Relaxed structures from a DFT study of As on In's site at the In core of the 30° Shockley partial in InP (F-43m)

They can include metastable forms and reference structures, such as a clean host or a free molecule. Learned potentials proposed many of the starting structures, and made any amorphous part.

The defect in the dipole's cell (AsIn287P288, charge +1, net moment 1 μB), relaxed in r2SCAN:
576
Lattice="22.3452 -20.4671 0.9988 21.172 20.4671 -0.9253 0 0 16.707" pbc="T T T"
P 13.003 9.8 -0.402
In 27.541 7.218 -0.251
P 27.511 9.772 -0.258
In 29.909 10.629 -0.346
In 15.427 10.654 -0.282
P 15.453 13.224 -0.266
In 17.965 3.842 -0.15
P 17.892 6.395 -0.225
P 25.138 6.372 -0.191
In 20.311 7.231 -0.188
P 20.282 9.787 -0.206
In 22.695 10.63 -0.202
P 22.697 13.186 -0.165
In 25.104 14.034 -0.201
In 17.884 14.054 -0.18
P 22.806 2.967 -0.101
In 25.21 3.818 -0.123
P 17.954 16.614 -0.091
P 25.129 16.59 -0.118
In 20.383 17.475 -0.065
In 15.857 0.445 0.038
In 22.932 0.414 0.036
P 13.521 -0.48 0.14
In 20.694 -2.984 0.175
In 13.546 -3.035 0.293
In 27.976 -2.994 0.253
P 30.525 -7.226 0.4
P 32.967 -3.735 0.387
In 11.175 -6.572 0.48
In 32.94 -6.318 0.494
P 11.225 -4.056 0.492
P 8.738 -7.296 0.616
In 6.347 -3.01 0.736
In 35.406 -2.924 0.849
P 6.394 -0.446 0.871
In 4.061 0.469 0.991
P 42.931 -0.431 1.082
In 40.531 0.43 1.139
P 4.411 3.003 1.243
P 35.602 -0.392 1.277
In 6.863 3.834 1.305
P 6.923 6.391 1.422
In 35.923 3.903 1.519
P 9.976 -0.641 1.631
P 35.969 6.446 1.553
In 9.36 7.208 1.619
P 11.892 2.924 1.719
P 33.531 3.1 1.686
In 31.163 7.23 1.664
P 31.14 9.785 1.708
In 11.791 10.677 1.669
In 14.301 3.832 1.847
P 14.242 6.39 1.766
P 28.765 6.376 1.823
P 16.646 9.802 1.818
In 26.309 10.624 1.838
In 28.823 3.82 1.898
P 21.522 6.379 1.908
In 16.665 7.241 1.851
In 23.933 7.223 1.898
P 23.901 9.779 1.883
In 19.069 10.641 1.878
P 19.085 13.201 1.912
P 26.304 13.18 1.873
In 21.502 14.049 1.93
P 31.243 -0.458 2.022
P 19.18 2.98 1.96
P 26.424 2.967 1.968
In 21.593 3.824 1.978
P 21.561 16.607 2.019
In 23.974 17.47 1.994
P 24.154 -0.444 2.13
In 12.243 0.412 2.143
In 19.344 0.43 2.143
In 26.548 0.414 2.111
In 21.94 -16.616 2.242
P 16.944 -0.425 2.189
P 19.529 -17.481 2.288
P 22.005 -14.059 2.33
In 24.423 -13.21 2.339
In 21.989 -6.392 2.342
P 21.919 -3.837 2.268
In 17.097 -2.979 2.301
In 24.331 -2.995 2.281
In 33.494 0.641 2.348
In 17.203 -13.186 2.392
P 24.442 -10.651 2.372
P 17.2 -10.635 2.422
In 19.609 -9.79 2.373
In 26.864 -9.809 2.42
P 26.85 -7.25 2.39
P 19.578 -7.236 2.358
In 14.748 -6.408 2.444
P 14.705 -3.851 2.407
P 29.222 -3.844 2.37
In 31.639 -2.956 2.414
In 29.271 -6.4 2.469
In 9.962 -3.106 2.475
P 31.726 -10.683 2.565
In 12.373 -9.831 2.555
P 12.355 -7.281 2.602
P 34.158 -7.213 2.606
In 7.534 -6.444 2.712
In 36.591 -6.394 2.825
P 7.56 -3.892 2.773
In 7.826 0.428 2.801
P 36.653 -3.832 2.913
In 39.101 -3.003 3.01
P 2.963 -0.437 3.092
In 0.572 0.437 3.145
P 39.361 -0.454 3.225
In 36.976 0.383 3.343
P 8.137 2.928 3.376
P 37.101 2.965 3.559
In 10.594 3.727 3.747
P 10.584 6.312 3.73
In 34.773 7.275 3.658
In 32.373 3.978 3.798
P 32.349 6.503 3.782
In 12.999 7.218 3.837
P 13.003 9.793 3.776
In 29.934 10.631 3.812
In 27.56 7.232 3.916
P 27.527 9.786 3.914
In 15.428 10.643 3.902
P 15.451 13.208 3.925
P 15.524 2.975 3.973
P 30.034 2.962 3.975
In 17.949 3.826 4.031
In 25.217 3.823 4.049
P 17.883 6.385 3.953
P 25.154 6.379 3.982
In 20.303 7.228 3.989
P 20.282 9.787 3.968
In 22.697 10.636 3.973
P 22.711 13.196 4.008
In 17.878 14.046 4.006
In 25.122 14.051 3.974
P 22.815 2.973 4.074
P 17.941 16.605 4.104
P 25.188 16.613 4.054
In 20.364 17.466 4.119
P 27.728 -0.454 4.226
P 20.578 -0.433 4.22
In 15.657 0.429 4.239
In 22.971 0.422 4.213
In 30.115 0.385 4.153
P 23.132 -17.473 4.327
In 25.554 -16.611 4.336
In 18.322 -16.62 4.385
P 25.629 -14.055 4.431
In 20.801 -13.204 4.424
P 23.203 -7.241 4.438
In 18.375 -6.39 4.449
P 18.314 -3.837 4.382
P 25.556 -3.847 4.387
In 20.715 -2.985 4.352
In 27.974 -2.998 4.432
P 13.219 -0.435 4.369
P 18.391 -14.06 4.465
In 28.055 -13.209 4.501
P 20.812 -10.645 4.459
P 28.09 -10.646 4.519
In 16.001 -9.794 4.522
In 23.227 -9.798 4.456
P 15.973 -7.245 4.516
In 25.622 -6.403 4.467
In 13.473 -2.987 4.473
P 13.602 -10.653 4.616
In 30.517 -9.797 4.634
P 30.529 -7.223 4.575
P 32.984 -3.729 4.556
In 11.113 -6.366 4.663
In 32.947 -6.314 4.667
P 11.057 -3.774 4.685
P 8.737 -7.279 4.785
In 6.434 -3.003 4.903
In 35.451 -2.971 5.016
P 6.735 -0.442 4.993
In 4.29 0.427 5.127
In 33.589 0.644 5.145
P 42.881 -0.441 5.283
In 40.496 0.434 5.356
P 4.449 2.982 5.405
P 35.84 -0.469 5.479
In 6.887 3.817 5.461
P 6.934 6.38 5.584
In 35.955 3.907 5.66
P 35.983 6.451 5.73
In 9.364 7.208 5.788
In 11.792 10.677 5.844
P 11.841 2.889 5.927
P 33.573 3.1 5.853
P 14.227 6.366 5.949
In 31.141 7.291 5.891
P 31.131 9.831 5.905
In 14.271 3.801 6.036
In 28.813 3.831 6.04
P 28.759 6.388 6.003
In 16.654 7.225 6.029
P 16.644 9.788 6
In 26.311 10.619 6.011
P 19.187 2.983 6.132
P 26.421 2.969 6.145
P 21.525 6.381 6.081
In 23.937 7.223 6.068
P 23.902 9.779 6.057
In 19.068 10.631 6.055
P 19.091 13.19 6.088
P 26.299 13.173 6.052
In 21.507 14.045 6.103
P 31.477 -0.378 6.228
In 21.599 3.827 6.151
P 21.572 16.604 6.186
In 23.984 17.477 6.152
P 16.964 -0.431 6.286
P 24.16 -0.44 6.324
In 19.358 0.432 6.278
In 26.554 0.417 6.307
In 21.93 -16.61 6.42
P 19.518 -17.476 6.461
P 22.004 -14.054 6.506
In 24.419 -13.196 6.516
P 24.446 -10.639 6.547
P 19.58 -7.231 6.542
In 21.992 -6.389 6.523
P 14.707 -3.854 6.534
P 21.922 -3.834 6.455
P 29.255 -3.816 6.541
In 17.098 -2.983 6.457
In 24.334 -2.992 6.461
In 17.213 -13.18 6.565
P 17.205 -10.629 6.606
In 19.614 -9.786 6.554
In 26.869 -9.796 6.599
P 26.863 -7.234 6.566
In 14.756 -6.408 6.602
In 29.286 -6.38 6.642
In 31.673 -2.908 6.58
In 12.101 0.404 6.563
P 31.727 -10.683 6.74
In 12.374 -9.821 6.695
P 12.359 -7.275 6.694
P 34.157 -7.213 6.784
In 7.531 -6.464 6.896
In 9.925 -3.106 6.913
In 36.592 -6.402 7.016
P 7.528 -3.915 6.991
P 36.648 -3.841 7.12
In 39.088 -2.991 7.2
P 3.008 -0.428 7.184
In 7.679 0.446 7.228
In 0.616 0.439 7.267
P 39.317 -0.438 7.453
In 36.936 0.471 7.578
P 8.091 2.965 7.579
P 9.93 -0.632 7.739
P 37.112 3.02 7.739
In 34.765 7.294 7.824
In 10.561 3.747 7.943
In 32.361 3.906 7.931
P 10.575 6.327 7.909
P 32.361 6.454 7.956
In 12.995 7.223 8.014
P 13.003 9.798 7.953
In 29.91 10.633 8.008
P 15.553 2.981 8.146
P 30.005 3.003 8.147
P 17.891 6.396 8.129
In 27.546 7.221 8.098
P 20.282 9.788 8.146
P 27.513 9.774 8.095
In 15.43 10.642 8.083
In 22.697 10.63 8.149
P 15.46 13.208 8.111
In 17.965 3.844 8.202
In 25.213 3.822 8.227
P 25.141 6.376 8.161
In 20.311 7.232 8.164
P 22.698 13.187 8.187
In 17.889 14.044 8.179
In 25.106 14.034 8.151
P 25.13 16.589 8.234
In 30.209 0.461 8.273
P 22.809 2.971 8.252
P 17.964 16.603 8.27
In 20.391 17.47 8.293
P 20.535 -0.426 8.402
P 27.816 -0.431 8.384
In 15.855 0.447 8.391
In 22.941 0.418 8.392
P 23.148 -17.472 8.489
In 25.57 -16.612 8.493
In 20.699 -2.978 8.529
P 13.519 -0.478 8.494
In 18.348 -16.607 8.566
P 18.401 -14.05 8.642
P 25.636 -14.054 8.596
In 20.81 -13.197 8.604
P 20.822 -10.64 8.637
In 23.236 -9.791 8.636
P 23.216 -7.234 8.615
In 18.363 -6.383 8.627
In 25.634 -6.39 8.643
P 18.293 -3.827 8.561
P 25.576 -3.833 8.562
In 13.546 -3.033 8.646
In 27.995 -2.981 8.599
In 28.064 -13.219 8.668
P 28.092 -10.652 8.693
In 15.987 -9.786 8.698
P 15.955 -7.232 8.697
P 32.966 -3.735 8.736
P 13.576 -10.621 8.792
In 30.517 -9.8 8.809
P 30.526 -7.224 8.752
In 11.176 -6.569 8.834
In 32.944 -6.322 8.845
P 11.225 -4.054 8.846
P 8.739 -7.292 8.969
In 6.349 -3.012 9.087
In 35.41 -2.955 9.194
P 6.394 -0.448 9.224
In 4.062 0.469 9.344
P 42.974 -0.439 9.446
In 40.588 0.431 9.503
P 35.658 -0.408 9.633
P 4.411 3.004 9.595
In 6.863 3.836 9.658
In 35.967 3.926 9.842
P 6.924 6.393 9.775
P 35.98 6.463 9.896
P 9.975 -0.64 9.982
P 33.554 3.164 10.04
In 9.361 7.211 9.973
In 11.793 10.681 10.023
P 11.892 2.924 10.073
P 14.242 6.39 10.12
In 31.148 7.275 10.053
P 31.134 9.82 10.082
In 14.3 3.832 10.201
In 28.814 3.836 10.248
P 28.761 6.391 10.184
In 16.666 7.237 10.208
In 23.932 7.226 10.249
P 16.651 9.797 10.18
P 23.902 9.781 10.236
In 19.073 10.637 10.234
In 26.31 10.626 10.19
P 26.305 13.181 10.226
P 19.179 2.981 10.312
P 26.424 2.971 10.321
In 21.591 3.826 10.328
P 21.521 6.381 10.26
P 19.091 13.196 10.271
In 21.508 14.045 10.286
In 23.98 17.469 10.35
P 31.324 -0.425 10.434
P 21.567 16.604 10.378
P 16.942 -0.423 10.541
P 24.183 -0.436 10.478
In 12.242 0.412 10.496
In 19.341 0.432 10.493
In 26.583 0.42 10.452
In 33.563 0.705 10.539
P 19.552 -17.478 10.629
In 21.958 -16.611 10.591
P 21.928 -3.83 10.621
In 24.341 -2.988 10.633
P 22.013 -14.054 10.683
In 17.217 -13.176 10.738
In 24.43 -13.203 10.692
P 24.449 -10.644 10.725
In 19.616 -9.783 10.725
P 19.584 -7.229 10.711
P 26.859 -7.238 10.744
In 21.996 -6.385 10.695
P 29.235 -3.824 10.723
In 17.098 -2.976 10.654
P 17.206 -10.627 10.773
In 26.869 -9.799 10.773
In 14.75 -6.402 10.798
In 29.28 -6.387 10.82
P 14.705 -3.846 10.761
In 9.962 -3.105 10.829
In 31.656 -2.953 10.77
P 31.727 -10.679 10.92
In 12.375 -9.819 10.914
P 12.356 -7.271 10.959
P 34.159 -7.205 10.963
In 7.534 -6.443 11.067
P 7.559 -3.891 11.127
In 36.591 -6.382 11.188
In 7.825 0.429 11.154
P 36.646 -3.808 11.285
In 39.108 -3.012 11.365
P 2.975 -0.438 11.452
In 0.589 0.44 11.512
P 39.398 -0.463 11.581
In 37.043 0.423 11.654
P 8.137 2.93 11.73
P 37.152 2.986 11.876
In 34.78 7.272 12.004
In 10.593 3.729 12.1
In 32.357 3.975 12.136
P 10.585 6.314 12.084
P 13.004 9.796 12.13
P 32.356 6.495 12.15
In 13 7.22 12.191
In 29.926 10.646 12.183
P 15.523 2.975 12.327
P 30.023 2.979 12.332
P 17.884 6.382 12.308
P 25.147 6.381 12.335
In 20.304 7.227 12.343
In 27.548 7.239 12.273
P 20.284 9.785 12.324
P 27.522 9.792 12.271
In 15.427 10.649 12.258
In 22.699 10.635 12.328
P 15.452 13.217 12.282
In 25.124 14.051 12.329
P 22.809 2.973 12.424
In 17.95 3.824 12.385
In 25.209 3.826 12.4
P 22.714 13.194 12.364
In 17.882 14.046 12.361
P 25.191 16.613 12.41
In 30.135 0.413 12.546
P 17.943 16.605 12.462
In 20.367 17.466 12.474
P 20.576 -0.434 12.566
P 27.751 -0.443 12.579
In 15.656 0.429 12.593
In 22.969 0.422 12.551
P 23.137 -17.47 12.684
In 18.373 -16.603 12.727
In 25.559 -16.609 12.691
P 18.314 -3.838 12.735
P 25.565 -3.839 12.741
In 20.715 -2.986 12.704
P 13.218 -0.435 12.722
P 25.633 -14.052 12.786
P 18.401 -14.048 12.815
In 20.812 -13.195 12.777
P 20.816 -10.638 12.813
In 23.232 -9.792 12.81
P 23.209 -7.235 12.792
In 18.375 -6.391 12.802
In 25.628 -6.396 12.822
In 13.473 -2.986 12.828
In 27.982 -2.988 12.79
In 28.057 -13.205 12.855
P 28.092 -10.642 12.873
In 16.002 -9.796 12.874
P 15.973 -7.247 12.869
P 30.529 -7.215 12.93
P 32.956 -3.72 12.925
P 13.602 -10.657 12.969
In 30.518 -9.792 12.988
In 11.112 -6.363 13.021
In 32.947 -6.314 13.026
P 11.056 -3.771 13.04
P 8.733 -7.267 13.147
In 6.435 -3.002 13.257
P 6.739 -0.442 13.349
In 35.391 -2.916 13.351
As 33.649 0.696 13.396
In 4.296 0.428 13.487
P 42.88 -0.44 13.641
In 40.499 0.444 13.72
P 35.732 -0.318 13.752
P 4.449 2.983 13.763
In 6.888 3.819 13.816
P 6.935 6.382 13.938
In 36.019 3.88 13.983
P 33.639 2.952 14.108
P 35.97 6.421 14.077
In 9.366 7.211 14.141
In 11.794 10.683 14.198
P 11.841 2.89 14.28
P 14.228 6.367 14.302
In 31.138 7.277 14.255
P 31.131 9.819 14.262
In 14.272 3.801 14.39
In 28.795 3.839 14.403
P 21.523 6.379 14.436
P 28.75 6.393 14.357
In 16.654 7.226 14.383
In 23.933 7.222 14.424
P 16.645 9.789 14.351
P 23.9 9.777 14.413
In 19.069 10.631 14.409
In 26.307 10.62 14.369
P 19.093 13.191 14.443
P 26.297 13.174 14.409
P 19.186 2.979 14.486
P 26.407 2.968 14.494
In 21.597 3.824 14.505
In 21.509 14.046 14.457
P 21.573 16.605 14.542
In 23.985 17.478 14.507
P 16.964 -0.434 14.638
P 31.476 -0.338 14.616
In 19.358 0.429 14.628
In 26.525 0.415 14.643
P 24.138 -0.446 14.665
P 19.524 -17.469 14.821
In 21.938 -16.607 14.778
P 21.918 -3.839 14.807
In 17.097 -2.987 14.81
In 24.329 -2.996 14.814
P 22.005 -14.051 14.862
In 17.207 -13.195 14.918
In 24.421 -13.194 14.871
P 24.448 -10.637 14.902
In 19.608 -9.793 14.907
P 19.575 -7.238 14.895
P 26.865 -7.232 14.921
In 21.988 -6.394 14.876
P 14.706 -3.858 14.887
P 29.255 -3.805 14.901
In 12.102 0.404 14.918
P 17.197 -10.642 14.958
In 26.87 -9.793 14.953
P 12.358 -7.283 15.048
In 14.755 -6.413 14.956
In 29.288 -6.372 15
In 31.668 -2.876 14.962
P 31.729 -10.679 15.093
In 12.373 -9.83 15.051
P 34.157 -7.205 15.139
In 7.527 -6.458 15.256
P 7.528 -3.911 15.348
In 9.925 -3.105 15.269
In 36.582 -6.358 15.352
P 36.621 -3.779 15.445
In 39.079 -2.979 15.546
P 3.004 -0.427 15.54
In 0.61 0.439 15.627
In 7.682 0.447 15.583
P 39.241 -0.419 15.775
P 8.093 2.966 15.933
In 36.855 0.504 15.958
P 9.932 -0.631 16.094
P 37.101 3.04 16.109
In 34.755 7.258 16.182
In 10.562 3.749 16.296
In 32.369 3.763 16.276
P 10.576 6.328 16.262
P 32.373 6.345 16.268
In 12.996 7.225 16.367
P 15.553 2.98 16.5
P 29.977 2.967 16.487
In 30.105 0.415 16.625
P 27.724 -0.454 16.732
P 20.528 -0.432 16.754
P 23.144 -17.473 16.85
In 18.346 -16.604 16.928
In 25.568 -16.612 16.85
P 18.288 -3.834 16.914
P 25.56 -3.846 16.916
P 25.634 -14.055 16.951
P 18.393 -14.05 16.999
In 20.804 -13.199 16.958
In 28.063 -13.22 17.022
P 28.091 -10.655 17.047
P 20.816 -10.644 16.991
In 23.23 -9.798 16.989
P 15.949 -7.246 17.05
P 23.208 -7.242 16.968
In 18.357 -6.391 16.981
In 25.625 -6.401 16.997
P 13.57 -10.653 17.142
In 15.979 -9.803 17.052
In 30.516 -9.801 17.162
